compound, space group, functional, hole effective mass (harmonic mean over directions) [m₀], ΔE_mix vs. P-4m2 Cs2SrCdAs2 and P-4m2 Cs2BaCdAs2 [meV/atom]
Cd2SrBaCs4As4, I-42m, HSE, 2.690, 1.195